Computed values

Within rev-vdW-DF2, solid Ta(acac)(OEt)4 (molecular crystal, space group P21/c, 4 formula units per primitive cell) is found to have a Ta-O bond length (avg.) of 1.993 Å, a smallest intermolecular O–H separation of 2.46 Å, a minimum intermolecular C–C distance of 3.41 Å, a minimum intermolecular H–H distance of 2.32 Å and a smallest intermolecular Ta–C separation of 4.32 Å.